- α-AlF3(01-12) (CN = 5 site), reaction Al* + 3 F* + H2O(g) → Al vacancy + AlF2(OH)(g) + HF(g) at a top Al atom (originally bonded to 5 F), 1.92 nm² surface cell: HSE06-D3(BJ)//r2SCAN+rVV10 (remark: r2SCAN+rVV10 missed its lab check on which materials etch) overall energy of reaction per atom etched 5.66 eV
- ZrO2 bulk in P21/c, etch reaction ZrO2(s) + 4 CF3COOH(g) → Zr(CF3COO)4(g) + 2 H2O(g): r2SCAN+rVV10 overall energy of reaction per atom etched 0.60 eV
- β-ZrF4(100) with one added ZrF4 unit, reaction Zr* + 4 F* + 2 Si(CH3)3(OCH3)(g) → ZrF2(OCH3)2(g) + 2 SiF(CH3)3(g) at the added Zr atom (originally bonded to 6 F), 1.54 nm² cell: r2SCAN+rVV10 (remark: this method missed its lab check on which materials etch) overall energy of reaction per atom etched 1.78 eV
- BaF2(111) facet, reaction Ba* + 2 F* + 2 Si(CH3)3(OCH3)(g) → Ba vacancy + Ba(OCH3)2(g) + 2 SiF(CH3)3(g) at a top Ba atom (originally bonded to 7 F), 1.48 nm² surface cell: rev-vdW-DF2//r2SCAN+rVV10 (remark: r2SCAN+rVV10 missed its lab check on which materials etch) overall energy of reaction per atom etched 5.96 eV
- HfF4(-111) facet, reaction Hf* + 4 F* + Sn(acac)2(g) → Hf vacancy + HfF3(acac)(g) + SnF(acac)(g) at a top Hf atom (originally bonded to 6 F), 1.78 nm² surface cell: rev-vdW-DF2//r2SCAN+rVV10 (remark: r2SCAN+rVV10 missed its lab check on which materials etch) overall energy of reaction per atom etched 1.91 eV
- GaF3(01-12), fivefold site, reaction Ga* + 3 F* + 2 PEt3(g) → Ga vacancy + GaF3(PEt3)2(g) at a top Ga atom (originally bonded to 5 F), 2.01 nm² surface cell: r2SCAN+rVV10 (remark: not checked against measurements) overall energy of reaction per atom etched 1.93 eV
- PdCl2 bulk in Pnnm, etch reaction PdCl2(s) + 2 PEt3(g) → PdCl2(PEt3)2(g): rev-vdW-DF2//r2SCAN+rVV10 (remark: only r2SCAN+rVV10 has a lab check's verdict) overall energy of reaction per atom etched -2.32 eV
- CaF2(111) facet, reaction Ca* + 2 F* + 2 H2(g) → Ca vacancy + CaH2(g) + 2 HF(g) at a top Ca atom (originally bonded to 7 F), 1.52 nm² surface cell: rev-vdW-DF2//r2SCAN+rVV10 (remark: r2SCAN+rVV10 missed its lab check on which materials etch) overall energy of reaction per atom etched 10.55 eV